[r²SCAN] amorphous Ga-Zn oxide (Ga:Zn = 5:1), O atom (bonded to 3 Ga at 1.86 to 1.94 Å), defect-free, quenched sample 2 (remark: such values missed their lab check; a learned potential made the glass): ¹⁷O quadrupole coupling constant (C_Q) = 6.28 MHz, quadrupolar asymmetry parameter η_Q = 0.28
[r2SCAN ΔSCF on r2SCAN+rVV10 geometries] bare Rh(111), N atom (in C2H6N; bonded to 2 C, and to 2 Rh of the surface) of reacted Sn(NMe2)4 (split into C6H18N3Sn (on Rh) and C2H6N (on Rh)), coverage 1.01 per nm² (remark: its lab check passed, but had no case like this; other products may be lower): N 1s binding energy (referenced to the Fermi level, calibrated to one measured line) = 398.43 eV
[ωB97X-D3(BJ)] gaseous SiCl2(SMe2)⁺, doublet, cation of: dichloro(dimethyl sulfide)silicon: r(Si-Cl) (center to ligand) = 2.005 Å, Si–S distance = 2.245 Å, Cl–Si–Cl interatomic angle = 114 °, narrowest Cl–Si–S angle = 102 °, largest chlorine–silicon–sulfur bond angle = 106 °
[HSE06] C [Fd-3m], O on C's site: PL FWHM (300 K, electron capture, initial charge +1) = 0.54 eV